Relaxed structures from a DFT study of Be on Al's site at the As core of the 30° Shockley partial in AlAs (F-43m)

They can include metastable forms and reference structures, such as a clean host or a free molecule. Learned potentials proposed many of the starting structures, and made any amorphous part.

The defect in the dipole's cell (Al287As288Be, charge +1), relaxed in r2SCAN:
576
Lattice="21.4726 -19.6914 0.9582 20.3661 19.6914 -0.876 0 0 16.0645" pbc="T T T"
As 12.514 9.409 -0.374
Al 14.849 10.221 -0.258
Al 28.767 10.252 -0.314
As 17.215 6.137 -0.204
As 24.183 6.133 -0.168
Al 19.538 6.949 -0.17
Al 26.488 6.961 -0.222
As 19.515 9.407 -0.188
As 26.465 9.409 -0.231
Al 21.835 10.225 -0.182
As 14.877 12.691 -0.24
As 21.84 12.682 -0.151
Al 17.213 13.503 -0.163
Al 24.157 13.503 -0.184
As 21.94 2.853 -0.084
Al 17.278 3.68 -0.135
Al 24.243 3.68 -0.106
As 17.277 15.968 -0.082
As 24.196 15.958 -0.112
Al 19.618 16.801 -0.055
Al 15.221 0.404 0.038
Al 22.062 0.398 0.042
As 12.984 -0.475 0.116
Al 26.903 -2.877 0.241
As 10.695 -3.855 0.347
Al 12.948 -2.945 0.267
As 29.339 -6.964 0.39
As 31.687 -3.612 0.387
Al 10.737 -6.248 0.454
Al 31.667 -6.11 0.482
As 8.405 -7.01 0.588
Al 6.151 -2.924 0.658
Al 34.047 -2.861 0.805
As 6.153 -0.443 0.834
Al 3.924 0.432 0.944
As 41.266 -0.424 1.045
Al 38.972 0.415 1.099
As 34.248 -0.397 1.167
As 4.242 2.878 1.199
Al 6.609 3.666 1.266
As 6.657 6.132 1.372
Al 34.575 3.781 1.462
As 34.59 6.217 1.504
Al 9.002 6.919 1.554
Al 11.346 10.246 1.611
As 9.59 -0.632 1.714
As 11.439 2.809 1.664
As 32.258 3.042 1.665
As 13.706 6.131 1.71
Al 29.948 7.02 1.66
As 29.939 9.457 1.675
Al 13.758 3.668 1.785
Al 27.698 3.702 1.845
As 20.705 6.131 1.847
As 27.659 6.153 1.779
Al 16.035 6.948 1.79
Al 23.019 6.95 1.839
As 16.022 9.412 1.763
As 22.993 9.405 1.824
Al 18.351 10.225 1.817
Al 25.306 10.226 1.784
As 18.367 12.688 1.847
As 25.302 12.676 1.811
As 18.454 2.857 1.897
As 25.411 2.857 1.908
Al 20.768 3.674 1.912
Al 20.694 13.507 1.865
As 20.75 15.968 1.945
Al 23.08 16.798 1.919
As 30.122 -0.428 2.028
Al 11.769 0.384 2.037
Al 25.551 0.405 2.03
As 16.3 -0.419 2.102
As 23.255 -0.426 2.054
Al 18.601 0.403 2.061
Al 32.265 0.672 2.107
As 18.762 -16.817 2.19
Al 21.086 -15.987 2.156
As 21.146 -13.528 2.24
As 21.077 -3.694 2.185
Al 16.416 -2.876 2.205
Al 23.391 -2.881 2.193
Al 16.539 -12.676 2.299
Al 23.473 -12.712 2.251
As 16.532 -10.228 2.327
As 23.492 -10.25 2.282
Al 18.848 -9.416 2.283
Al 25.821 -9.441 2.328
As 18.822 -6.962 2.267
As 25.813 -6.975 2.302
Al 14.172 -6.158 2.348
Al 21.137 -6.151 2.253
As 14.118 -3.705 2.292
As 28.102 -3.694 2.287
Al 9.58 -3.033 2.346
Al 30.428 -2.869 2.339
Al 28.14 -6.162 2.374
As 30.495 -10.289 2.471
Al 11.89 -9.428 2.456
As 11.871 -6.987 2.483
As 32.839 -6.959 2.518
Al 7.248 -6.2 2.604
Al 35.184 -6.178 2.718
As 7.26 -3.755 2.658
Al 7.513 0.39 2.713
As 35.242 -3.708 2.796
Al 37.602 -2.898 2.892
As 2.841 -0.427 2.961
Al 0.554 0.415 3.014
As 37.818 -0.437 3.091
Al 35.548 0.41 3.154
As 7.822 2.807 3.263
As 35.683 2.875 3.425
Al 33.435 7.018 3.532
Al 10.188 3.577 3.604
As 10.182 6.065 3.592
As 12.513 9.408 3.643
Al 31.104 3.849 3.684
As 31.105 6.267 3.665
Al 12.51 6.927 3.696
Al 28.779 10.251 3.7
As 14.941 2.85 3.834
As 28.866 2.876 3.847
As 17.209 6.13 3.814
As 24.189 6.135 3.847
Al 19.533 6.946 3.848
Al 26.494 6.968 3.792
As 19.515 9.407 3.828
As 26.471 9.418 3.784
Al 14.847 10.223 3.76
Al 21.836 10.227 3.834
As 14.871 12.694 3.781
Al 24.169 13.509 3.834
As 21.945 2.854 3.93
Al 17.269 3.669 3.886
Al 24.246 3.681 3.909
As 21.849 12.687 3.864
Al 17.208 13.502 3.857
As 17.265 15.966 3.943
As 24.223 15.972 3.907
Al 28.957 0.415 4.026
Al 19.603 16.797 3.964
As 19.797 -0.422 4.063
As 26.684 -0.431 4.073
Al 15.072 0.4 4.076
Al 22.093 0.401 4.052
As 22.225 -16.815 4.159
Al 17.628 -15.979 4.215
Al 24.562 -15.991 4.171
As 17.599 -3.696 4.211
As 24.573 -3.702 4.223
Al 19.905 -2.877 4.184
As 12.739 -0.435 4.183
As 17.674 -13.521 4.292
As 24.629 -13.53 4.262
Al 19.994 -12.701 4.256
Al 26.965 -12.722 4.328
As 26.995 -10.254 4.348
As 20.003 -10.242 4.288
Al 15.375 -9.419 4.347
Al 22.325 -9.429 4.287
As 15.351 -6.971 4.339
As 22.306 -6.97 4.269
Al 24.629 -6.163 4.296
Al 17.658 -6.15 4.277
Al 12.948 -2.89 4.295
Al 26.892 -2.884 4.262
As 13.066 -10.24 4.434
As 29.341 -6.962 4.406
As 31.7 -3.617 4.401
Al 29.33 -9.444 4.455
Al 10.69 -6.139 4.484
Al 31.671 -6.115 4.497
As 10.636 -3.657 4.486
As 8.396 -6.994 4.606
Al 6.187 -2.906 4.709
Al 34.072 -2.886 4.801
As 6.44 -0.438 4.805
Al 4.103 0.403 4.932
As 41.214 -0.428 5.078
Al 38.93 0.418 5.14
Al 32.233 0.674 5.089
As 34.375 -0.438 5.154
As 4.269 2.862 5.206
Al 6.621 3.662 5.265
As 6.664 6.13 5.376
Al 34.587 3.779 5.454
As 34.593 6.216 5.521
As 32.28 3.023 5.648
Al 9.006 6.921 5.564
Al 11.346 10.249 5.628
As 11.395 2.78 5.706
As 13.694 6.113 5.731
Al 29.945 7.024 5.695
As 29.938 9.46 5.7
Al 13.736 3.644 5.812
Al 27.693 3.705 5.843
As 27.656 6.155 5.796
Al 16.027 6.937 5.807
As 16.018 9.403 5.778
As 22.991 9.403 5.84
Al 18.348 10.219 5.833
Al 25.305 10.219 5.802
As 25.296 12.67 5.834
As 18.46 2.858 5.91
As 25.407 2.857 5.925
Al 20.772 3.675 5.926
As 20.706 6.131 5.862
Al 23.02 6.949 5.853
As 18.369 12.682 5.861
Al 20.695 13.504 5.879
Al 23.076 16.803 5.93
As 30.24 -0.388 6.017
Al 18.616 0.404 6.044
As 20.751 15.966 5.954
As 16.322 -0.425 6.056
As 23.242 -0.428 6.086
Al 25.535 0.404 6.069
As 18.752 -16.815 6.21
Al 21.078 -15.984 6.176
As 21.073 -3.695 6.208
Al 16.431 -2.88 6.21
Al 23.387 -2.883 6.213
As 21.143 -13.525 6.257
Al 16.541 -12.675 6.315
Al 23.469 -12.705 6.269
As 16.532 -10.226 6.35
As 23.493 -10.244 6.298
Al 18.847 -9.416 6.302
Al 25.822 -9.435 6.346
As 18.819 -6.961 6.29
As 25.818 -6.969 6.318
Al 14.182 -6.167 6.349
Al 21.135 -6.152 6.273
As 14.135 -3.714 6.284
As 28.117 -3.681 6.299
Al 30.445 -2.841 6.341
Al 11.655 0.377 6.271
Al 11.893 -9.442 6.446
As 11.88 -7.003 6.443
Al 28.147 -6.153 6.39
As 30.497 -10.288 6.485
As 32.838 -6.957 6.538
Al 7.241 -6.217 6.64
Al 9.542 -3.021 6.633
Al 35.18 -6.169 6.741
As 7.233 -3.774 6.718
As 35.229 -3.695 6.83
Al 37.589 -2.887 6.917
As 2.872 -0.42 6.91
Al 0.578 0.416 6.987
Al 7.371 0.426 6.953
As 37.746 -0.42 7.133
Al 35.464 0.464 7.224
As 9.542 -0.616 7.262
As 7.782 2.85 7.3
As 35.666 2.907 7.451
Al 10.167 3.596 7.639
As 10.173 6.078 7.611
Al 33.43 7.026 7.55
Al 31.105 3.771 7.683
As 31.119 6.212 7.676
Al 12.507 6.93 7.713
As 12.513 9.41 7.658
Al 28.768 10.244 7.722
As 14.964 2.853 7.847
As 17.216 6.138 7.829
Al 26.488 6.959 7.812
As 19.514 9.407 7.845
As 26.464 9.409 7.802
Al 14.849 10.221 7.774
As 14.877 12.691 7.793
As 21.94 2.852 7.949
As 28.85 2.892 7.858
Al 17.281 3.681 7.899
Al 24.243 3.679 7.927
As 24.183 6.132 7.864
Al 19.538 6.949 7.863
Al 21.835 10.223 7.852
As 21.838 12.681 7.883
Al 17.214 13.503 7.87
Al 24.155 13.498 7.857
As 24.178 15.955 7.928
Al 29.03 0.455 7.995
As 17.279 15.968 7.951
Al 19.62 16.801 7.981
As 19.758 -0.419 8.086
As 26.746 -0.42 8.075
Al 15.233 0.408 8.075
Al 22.062 0.398 8.074
As 22.233 -16.815 8.167
Al 17.624 -15.976 8.237
Al 24.57 -15.992 8.177
As 17.583 -3.69 8.237
As 24.583 -3.696 8.237
Al 19.892 -2.875 8.203
As 12.991 -0.467 8.161
As 17.674 -13.519 8.31
As 24.632 -13.531 8.27
Al 19.994 -12.7 8.274
Al 26.97 -12.731 8.339
As 20.006 -10.242 8.305
Al 22.328 -9.428 8.304
As 22.311 -6.968 8.285
Al 24.634 -6.158 8.312
Al 17.647 -6.146 8.297
Al 13.01 -2.933 8.318
Al 26.903 -2.877 8.273
As 26.996 -10.26 8.363
Al 15.364 -9.414 8.366
As 15.335 -6.962 8.362
As 29.339 -6.964 8.422
As 31.688 -3.612 8.42
As 13.046 -10.218 8.459
Al 29.33 -9.447 8.471
Al 10.748 -6.3 8.504
Al 31.667 -6.11 8.514
As 10.772 -3.893 8.519
As 8.404 -7.012 8.628
Al 6.117 -2.909 8.748
Al 34.048 -2.861 8.837
As 6.154 -0.435 8.879
Al 3.917 0.434 8.983
As 41.267 -0.424 9.077
Al 38.972 0.415 9.131
As 34.248 -0.396 9.198
As 4.239 2.88 9.233
Al 6.603 3.673 9.304
As 6.655 6.137 9.406
Al 34.575 3.781 9.494
As 34.591 6.216 9.536
Al 9.001 6.92 9.589
Al 11.346 10.247 9.644
As 11.438 2.81 9.699
As 32.258 3.042 9.697
As 13.706 6.132 9.743
Al 29.948 7.022 9.694
As 29.939 9.459 9.712
As 9.598 -0.636 9.796
Al 13.759 3.669 9.82
As 27.659 6.154 9.813
Al 16.035 6.948 9.823
As 16.022 9.412 9.796
Al 25.307 10.226 9.82
As 25.303 12.677 9.848
As 18.455 2.857 9.93
As 25.412 2.858 9.94
Al 20.769 3.675 9.945
Al 27.698 3.703 9.878
As 20.705 6.131 9.88
Al 23.019 6.951 9.873
As 22.993 9.405 9.857
Al 18.351 10.225 9.85
As 18.368 12.688 9.88
Al 20.695 13.507 9.901
As 20.751 15.968 9.982
Al 23.081 16.798 9.971
As 16.304 -0.418 10.139
As 23.255 -0.426 10.086
As 30.122 -0.428 10.06
Al 11.782 0.391 10.094
Al 18.604 0.404 10.095
Al 25.552 0.405 10.063
Al 32.265 0.672 10.14
As 18.762 -16.817 10.222
Al 21.086 -15.987 10.189
As 21.078 -3.694 10.218
Al 16.421 -2.876 10.249
Al 23.391 -2.881 10.225
As 21.146 -13.528 10.272
Al 16.54 -12.676 10.332
Al 23.473 -12.712 10.284
As 23.493 -10.25 10.314
Al 18.848 -9.416 10.315
As 18.822 -6.962 10.301
As 25.813 -6.976 10.334
Al 21.137 -6.151 10.285
As 28.102 -3.694 10.319
As 16.533 -10.228 10.36
Al 25.821 -9.441 10.361
Al 14.171 -6.158 10.383
Al 28.14 -6.162 10.406
As 14.123 -3.703 10.355
Al 30.428 -2.869 10.371
As 30.495 -10.289 10.504
Al 11.89 -9.426 10.5
As 11.869 -6.984 10.546
Al 9.593 -3.035 10.495
As 32.839 -6.959 10.551
Al 7.249 -6.2 10.655
As 7.264 -3.755 10.705
Al 35.184 -6.178 10.751
As 35.242 -3.708 10.828
Al 7.505 0.396 10.774
Al 37.602 -2.898 10.925
As 2.839 -0.427 10.999
Al 0.552 0.415 11.049
As 37.818 -0.437 11.123
Al 35.548 0.41 11.186
As 7.821 2.813 11.296
As 35.683 2.874 11.457
Al 10.19 3.575 11.647
As 10.181 6.064 11.625
Al 33.436 7.017 11.566
Al 31.104 3.849 11.716
As 31.105 6.267 11.698
Al 12.509 6.926 11.73
As 12.513 9.407 11.676
Al 28.781 10.264 11.737
As 17.21 6.13 11.846
Al 26.495 6.972 11.826
As 26.474 9.422 11.818
Al 14.847 10.223 11.793
As 14.87 12.694 11.813
As 14.94 2.849 11.867
As 28.866 2.876 11.879
Al 17.268 3.669 11.919
Al 24.246 3.683 11.942
As 24.191 6.137 11.879
Al 19.534 6.947 11.88
As 19.516 9.407 11.86
Al 21.838 10.229 11.869
As 21.852 12.689 11.898
Al 17.207 13.502 11.89
Al 24.174 13.515 11.875
As 24.246 15.975 11.947
As 21.946 2.855 11.963
As 17.263 15.966 11.976
Al 19.602 16.797 12
As 19.799 -0.422 12.096
As 26.685 -0.431 12.105
Al 15.068 0.397 12.113
Al 22.094 0.402 12.085
Al 28.957 0.415 12.058
As 22.224 -16.815 12.192
Al 17.628 -15.979 12.247
Al 24.561 -15.991 12.208
As 17.604 -3.696 12.249
Al 19.907 -2.877 12.218
As 12.741 -0.439 12.227
As 17.675 -13.521 12.324
As 24.628 -13.529 12.295
Al 19.994 -12.701 12.289
As 20.003 -10.242 12.32
Al 22.325 -9.429 12.319
As 22.306 -6.97 12.302
Al 17.657 -6.15 12.311
Al 24.629 -6.163 12.329
As 24.574 -3.702 12.255
Al 12.889 -2.904 12.347
Al 26.892 -2.884 12.294
Al 26.965 -12.723 12.364
As 26.995 -10.254 12.382
Al 15.375 -9.417 12.381
As 15.351 -6.97 12.374
As 29.341 -6.962 12.438
As 31.7 -3.617 12.434
As 13.068 -10.243 12.471
Al 29.329 -9.444 12.488
Al 10.679 -6.072 12.538
Al 31.671 -6.115 12.529
As 8.401 -6.984 12.65
As 10.577 -3.602 12.66
Al 6.229 -2.919 12.797
Al 34.071 -2.886 12.833
As 6.435 -0.441 12.849
Al 4.106 0.402 12.969
As 41.212 -0.428 13.111
Al 32.233 0.674 13.121
As 34.375 -0.438 13.186
Al 38.928 0.418 13.172
As 4.27 2.862 13.24
Al 6.625 3.655 13.308
As 6.665 6.125 13.411
Al 34.588 3.777 13.486
As 34.594 6.214 13.553
Al 9.006 6.92 13.598
As 11.389 2.761 13.739
As 32.28 3.022 13.68
Al 29.945 7.027 13.727
As 29.938 9.461 13.732
Al 11.346 10.249 13.66
Al 13.726 3.634 13.844
As 13.691 6.107 13.763
As 27.656 6.156 13.829
Al 16.024 6.935 13.839
As 16.018 9.401 13.81
Al 25.311 10.234 13.834
As 18.461 2.858 13.942
Al 27.693 3.706 13.876
As 20.709 6.133 13.894
Al 23.022 6.954 13.885
As 22.998 9.409 13.872
Al 18.348 10.218 13.865
As 18.368 12.681 13.893
As 25.314 12.685 13.867
Al 20.695 13.505 13.911
As 30.24 -0.388 14.049
As 25.408 2.858 13.958
Al 20.772 3.677 13.959
As 20.753 15.966 13.986
Al 23.082 16.799 13.962
As 16.323 -0.425 14.088
As 23.243 -0.427 14.119
Al 18.615 0.404 14.076
Al 25.535 0.405 14.102
As 18.752 -16.815 14.243
Al 21.077 -15.984 14.21
As 21.076 -3.695 14.241
Al 16.421 -2.881 14.243
Al 23.389 -2.882 14.246
As 21.142 -13.525 14.289
Al 16.541 -12.675 14.348
Al 23.469 -12.704 14.302
As 23.493 -10.243 14.33
Al 18.848 -9.416 14.334
As 18.82 -6.962 14.322
Al 21.136 -6.152 14.305
As 14.129 -3.711 14.317
As 28.117 -3.681 14.331
Al 11.599 0.338 14.307
As 16.533 -10.227 14.382
Al 25.822 -9.435 14.379
As 25.818 -6.969 14.351
Al 14.173 -6.161 14.381
Al 28.147 -6.153 14.422
Al 30.444 -2.841 14.373
As 30.497 -10.289 14.518
Al 11.891 -9.432 14.477
As 11.874 -6.998 14.473
As 32.838 -6.957 14.57
Al 7.253 -6.152 14.676
Be 9.533 -3.012 14.7
Al 35.18 -6.17 14.773
As 7.386 -3.725 14.755
As 35.228 -3.695 14.863
Al 37.587 -2.887 14.949
As 2.868 -0.422 14.942
Al 0.578 0.416 15.019
Al 7.421 0.396 14.987
As 9.531 -0.763 15.239
As 37.745 -0.42 15.166
Al 35.464 0.464 15.257
As 7.791 2.833 15.335
As 35.665 2.907 15.484
As 10.175 6.077 15.642
Al 33.431 7.025 15.58
Al 10.167 3.593 15.666
Al 31.105 3.77 15.715
As 31.119 6.211 15.707
Al 12.506 6.929 15.744
As 14.962 2.851 15.878
As 28.85 2.891 15.89
Al 29.03 0.455 16.027
As 19.758 -0.419 16.118
As 26.747 -0.42 16.107
As 22.233 -16.815 16.2
Al 24.571 -15.993 16.21
Al 19.892 -2.875 16.234
Al 17.623 -15.976 16.269
As 17.674 -13.519 16.342
As 24.632 -13.531 16.302
Al 19.994 -12.7 16.307
As 20.006 -10.242 16.337
Al 22.327 -9.428 16.337
As 22.312 -6.968 16.318
Al 24.634 -6.158 16.344
Al 17.646 -6.146 16.328
As 17.584 -3.69 16.264
As 24.584 -3.696 16.27
Al 26.971 -12.732 16.372
As 26.996 -10.261 16.395
Al 15.364 -9.413 16.397
As 15.334 -6.962 16.391
As 13.048 -10.221 16.485
Al 29.33 -9.447 16.503
